According to HSE06, Co2CaSi2 (I4/mmm) has a calculated bandgap energy of 0.00 eV.
At the r²SCAN+rVV10 level, PbTa3 (I-42m) shows a calculated bandgap energy of 0.00 eV. In experiments on PbTa3 (Pm-3n), the band gap is 0 eV (a metal, no gap).